Computed values

We ran r²SCAN+rVV10 on Fm-3m Ag(110) on I-42d ZnSnAs2(100), fit 3 (remark: this method failed a lab check: work of separation) and found that its work of separation is 1.31 J/m².
When Sb2Te(0001) [P-3m1] deposited on bismuth trifluoride (100) [Pnma] is calculated with r²SCAN+rVV10 (remark: this method failed a lab check: work of separation), the work of separation is 0.338 J/m².
When ditungsten carbide (010) [Pbcn] deposited on disilicon dinitride oxide (110) [Cmc21] is calculated with r²SCAN+rVV10, the shortest distance across is 2.21 Å and the interface dipole is -0.210 eV.
We ran r²SCAN on zircon-type SmCrO4 (remark: 4f moments left out; the magnetic order is undecided) and found that its largest atomic moment is 0.76 μB, its magnetisation is 0.14 T, its size of the spin polarisation at Fermi level is 100 % and its lead of parallel spins over the best other order is 1 meV per magnetic atom.
When a lanthanum aluminate (110) [Pm-3m]/gallium antimonide (110) [F-43m] junction is calculated with r²SCAN+rVV10 with HSE06 band edges, the valence offset (film less substrate) is -3.71 eV and the conduction offset (film less substrate) is 0.543 eV.
We ran r²SCAN on the (103) SrMg5Si2 surface in Immm and found that its work function is 3.90 eV.
We ran r²SCAN on spinel ZnSc2Se4 and found that its density is 4.70 g/cm³, its energy above competing phases is 14 meV/atom and its cohesive energy is 4.44 eV/atom.
We ran r²SCAN+rVV10 with HSE06 band edges on a magnesium metagermanate (110) [C2/c]/SnSb2Te4(0001) [R-3m] junction and found that its valence offset (film less substrate) is -3.27 eV and its conduction offset (film less substrate) is 1.10 eV.
We ran r²SCAN+rVV10 on Mo3Al2C(100) [P4132] deposited on copper(100) [Fm-3m] and found that its work of separation is 3.45 J/m², its shortest distance across is 2.00 Å and its contact potential is -0.360 eV.
When Sc5Si3(10-10) [P63/mcm] deposited on YMg(100) [Pm-3m] is calculated with r²SCAN+rVV10, the work of separation is 2.23 J/m², the shortest distance across is 2.81 Å and the contact potential is 0.318 eV.
We ran r²SCAN+rVV10 on bismuth selenide (0001) [R-3m] deposited on nickel titanate (0001) [R-3] and found that its work of separation is 0.468 J/m², its shortest distance across is 2.69 Å and its interface dipole is 0.0474 eV.
When titanium digermanide (111) [Fddd] deposited on sodium azide (11-20) [R-3m], coincidence cell 2 is calculated with r²SCAN+rVV10 (remark: this method failed a lab check: work of separation), the work of separation is 0.316 J/m².